Computed values

Compound, Case, Functional, Remark, Typical distance from O to the nearest O [Å], Typical distance from O to the nearest N [Å], Typical distance from O to the nearest W [Å], Typical distance from N to the nearest N [Å], Typical distance from N to the nearest W [Å], Typical distance from W to the nearest W [Å]
W72N18O10 in amorphous form, melt-quenched, DFT-PBEsol, a learned potential made the glass, 2.50, 2.65, 2.00, 2.86, 2.00, 2.62